Calculated properties

harmonic transition-state theory on RPBE//rev-vdW-DF2 gives the reaction SiHCH3* → CH3* + SiH* on W(110) a log10 k$_{fwd}$ (s⁻¹) at 200 °C of -0.8, a log10 k$_{fwd}$ (s⁻¹) at 300 °C of 1.4, a log10 k$_{fwd}$ (s⁻¹) at 400 °C of 3.1 and a log10 k$_{b}$ (s⁻¹ per site, unit coverages) at 300 °C of 3.8.
LAK ΔSCF on r2SCAN geometries predicts that an O atom (neighbours Ga at 1.87 Å (which has 4 O), Zn at 1.90 Å (4 O), Zn at 1.91 Å (4 O)) in underdense amorphous InGaZnO$_{4}$ of density 5.24 g/cm³ (defect-free, quenched sample 4) (remark: not checked against measurements; a learned potential made the glass) has a ΔE$_{B}$(O 1s) with respect to the pristine-film O average of 0.08 eV.
r2SCAN+rVV10 gives wurtzite GaN with Ca on 4.17% of the cation sites and Nb on 2.08% of the cation sites (stress-free, one quasi-random Ga45Ca2NbN48 cell) (remark: the same calculation in HSE06 missed its lab check) a computed energy gap (counting any defect levels) of 2.17 eV.
r²SCAN predicts that a Ga atom (bonded to 4 O; 3.15 Å from the defect) at an O vacancy (charge +2; the missing O was bonded to 1 Ga and 3 Zn; nearest metals Zn at 2.0 Å, Zn at 2.3 Å, Zn at 2.5 Å, Ga at 3.2 Å and Ga at 3.2 Å) in Ga-Zn-O in the amorphous phase (Ga:Zn at. ratio 1:1) (remark: not checked against measurements; a learned potential made the glass; includes a lasting rearrangement of the glass; without the cell's charged background, about 0.2 eV higher per unit of positive charge; with the core hole its sign may differ) has an initial-state Ga 1s binding energy relative to the average for gallium in the defect-free film of 1.11 eV and an initial-state contribution to the Ga 1s binding energy shift, referenced to the same atom with no defect present of 1.32 eV.
HSE06 gives a Mg dopant on a Si site in α-quartz SiO$_{2}$ [No. 154] (charge -1, spin 1/2, about C1 symmetry, nucleus: Si with 4 O at 1.57 to 1.64 Å, 3.99 Å from the atom with the most spin) (remark: HSE06, which gave the structure, may spread the hole too far; the isotropic part lacks core polarization) an isotropic HFCC of ²⁹Si of 7.64 MHz and a b(²⁹Si) (A∥ = a + 2b) of -0.89 MHz.
harmonic transition-state theory on optB88-vdW//rev-vdW-DF2 predicts that the reaction Si2H6* → SiH3SiH2* + H* on Si-terminated ZrSi2(021) (axes c < a < b) (remark: the same calculation in rev-vdW-DF2 missed its lab check on barriers; a pose with a barely broken bond is lower) has a log10 k$_{fwd}$ (s⁻¹) at 200 °C of 11.3, a log10 k$_{fwd}$ (s⁻¹) at 300 °C of 11.5 and a log10 k$_{fwd}$ (s⁻¹) at 400 °C of 11.6.
ωB97M(2)//PBE0-D3(BJ) gives the gas-phase reaction MgCp(iBu) → MgCp + iBu (remark: not checked against measurements) a bond dissociation energy at 298 K (as an enthalpy) of 250.2 kJ/mol.
r2SCAN+rVV10 gives an antipolar Pbca HfO$_{2}$ (001) slab in vacuum (4 cation layers) (indexed on a 10.0 × 5.2 × 5.0 Å cell, bare) (remark: not checked against measurements) a surface formation energy (mean of both faces) of 2.19 J/m², a ΔE vs. bulk monoclinic (P21/c) of 914.1 meV per cation, a bulk energy of the parent phase with respect to monoclinic P21/c bulk of 24.0 meV per cation and a vacuum-level difference ΔE$_{vac}$ between the two sides (absolute value) of 0.00 eV.